DFT results

OFR2 predicts that Ag2Au3In [C2, #5] has a density of states within about 0.4 eV of the Fermi level of 0.311 states/eV per atom. DFT-HSE06 predicts that the point defect Hg(Al) (next to 10 Al) in LaMnAl11 [P-1, #2] (1 out of 22) has a density of states within about 0.4 eV of the Fermi level of 0.360 states/eV per atom. r2SCAN+SOC predicts that the neutral point defect Ta(Hf) in Hf2TaNb3C6 [P-3m1, #164] (supercell of 36 atoms) has a density of states within about 0.4 eV of the Fermi level of 0.304 states/eV per atom. DFT-PBEsol predicts that Ni substituting for V in V [Im-3m] (1 in 32) has a density of states within about 0.4 eV of the Fermi level of 1.507 states/eV per atom. AM05 predicts that BaPdGa [P63/mmc, #194] has a density of states within about 0.4 eV of the Fermi level of 0.795 states/eV per atom. vdW-DF3-opt1 gives Hf2Ti2GeSi7 [C2] a density of states within about 0.4 eV of the Fermi level of 0.356 states/eV per atom. DFT-PBEsol gives the point defect Co(Ir) in IrPd7 [Fm-3m, #225] (1 out of 4) (remark: doubtful) a density of states within about 0.4 eV of the Fermi level of 1.637 states/eV per atom. r2SCAN+rVV10 predicts that As substituting for Nb in D022 NbAl3 [I4/mmm] (11.1% As) has a density of states within about 0.4 eV of the Fermi level of 0.203 states/eV per atom. rVV10 gives the point defect W(Mo) (site 1 of 3) in Mo3VS3Te5 [P1, #1] (1 out of 6) (remark: doubtful: it relaxed to a cell whose proportions differ from the given one's by over 8%) a density of states within about 0.4 eV of the Fermi level of 0.361 states/eV per atom. DFT-PBEsol gives the neutral point defect Sc(Mg) in MgSc2Ru4Al [P4/mmm, #123] (supercell of 32 atoms) a density of states within about 0.4 eV of the Fermi level of 0.941 states/eV per atom. HSE12 predicts that a neutral Sn vacancy (site 1 of 3) in SnSi3 [P3m1] (36-atom cell) has a density of states within about 0.4 eV of the Fermi level of 0.169 states/eV per atom. DFT-PBEsol predicts that the point defect La(Hf) in HfNi2Si2 [I4/mmm, #139] (1 out of 5) has a density of states within about 0.4 eV of the Fermi level of 0.583 states/eV per atom. DFT-r2SCAN gives Ca2Ni6CuAg3 [Imm2, #44] a density of states within about 0.4 eV of the Fermi level of 0.985 states/eV per atom and an energy of mixing from CaNi3Cu2 and CaNi3Ag2 in the P6/mmm structure of 10.41 meV/atom. DFT-r2SCAN predicts that Nb2Cu3Si [P63/mmc, #194] has a density of states within about 0.4 eV of the Fermi level of 0.903 states/eV per atom. DFT-PBEsol predicts that La2PdZn4Ga3 [P-4m2, #115] has a density of states within about 0.4 eV of the Fermi level of 0.475 states/eV per atom. DFT-HSE06 predicts that the point defect Li(Ag) in AgCu7 [Cmmm, #65] (1 out of 4) has a density of states within about 0.4 eV of the Fermi level of 0.220 states/eV per atom. DFT-HSE06 gives the point defect Mo(Ta) in TaFeSi [Pnma, #62] (1 out of 8) a density of states within about 0.4 eV of the Fermi level of 0.338 states/eV per atom. DFT-r2SCAN predicts that the point defect Cl(P) in BaMnFeP2 [I-4m2, #119] (1 out of 10) (remark: doubtful) has a density of states within about 0.4 eV of the Fermi level of 0.497 states/eV per atom, a spin polarisation near the Fermi level of 32.69 %, a net spin moment of the cell of 6.512 μB and a largest spin moment on one atom of 3.837 μB. DFT-HSE06 gives Sc6Te3SeS2 [C2/m, #12] a density of states within about 0.4 eV of the Fermi level of 0.331 states/eV per atom. SOGGA predicts that a neutral Sc-on-Al antisite in Sc3AgAl3Ge2 [P31m] (27-atom cell) has a density of states within about 0.4 eV of the Fermi level of 0.578 states/eV per atom. mBEEF gives Zn3In2Ge3N8 [Cmm2, #35] a density of states within about 0.4 eV of the Fermi level of 0.073 states/eV per atom. PBEsol+U predicts that Lu substituting for In in AuIn2 [Fm-3m] (1 in 16) has a density of states within about 0.4 eV of the Fermi level of 0.355 states/eV per atom. GAM gives the neutral point defect Ni(Co) in RuCoNi2Al4 [P4/mmm, #123] (supercell of 32 atoms) a density of states within about 0.4 eV of the Fermi level of 0.412 states/eV per atom, a spin polarisation near the Fermi level of -5.49 %, a net spin moment of the cell of 2.26 μB and a largest spin moment on one atom of 0.821 μB. DFT-PBEsol predicts that ZrTi2Nb2N5 [I4mm, #107] has a density of states within about 0.4 eV of the Fermi level of 0.397 states/eV per atom. SOGGA gives the point defect La(Y) (3-fold site) in Y5Ir2Ga [Fmmm, #69] (1 out of 20) a density of states within about 0.4 eV of the Fermi level of 0.953 states/eV per atom. DFT-PBEsol predicts that the point defect As(P) in LiEuPSe4 [Ama2, #40] (dopant: As, 16.7%) has a density of states within about 0.4 eV of the Fermi level of 1.299 states/eV per atom, a spin polarisation near the Fermi level of 94.87 %, a net spin moment of the cell of 41.2 μB and a largest spin moment on one atom of 6.759 μB. WC predicts that Ca2LaPt2 [I4/mmm, #139] has a density of states within about 0.4 eV of the Fermi level of 0.635 states/eV per atom. AM05 gives the neutral point defect Ag(Hf) in HfPt6Ag [P4/mmm, #123] (supercell of 32 atoms) a density of states within about 0.4 eV of the Fermi level of 0.853 states/eV per atom. BEEF-vdW gives Br substituting for Te in La3Te2S [P-3m1] (1 in 8) a density of states within about 0.4 eV of the Fermi level of 0.792 states/eV per atom. DFT-HSE06 predicts that the neutral point defect La(Pd) (8-fold site) in La2Pd3Zn4Al [P-4m2, #115] (supercell of 30 atoms) has a density of states within about 0.4 eV of the Fermi level of 0.475 states/eV per atom. DFT-r2SCAN gives the neutral point defect V(Hf) in HfRhSi [Pnma, #62] (supercell of 24 atoms) a density of states within about 0.4 eV of the Fermi level of 0.554 states/eV per atom. DFT-PBEsol gives Ti2Ga [I4/mmm] a density of states within about 0.4 eV of the Fermi level of 0.855 states/eV per atom.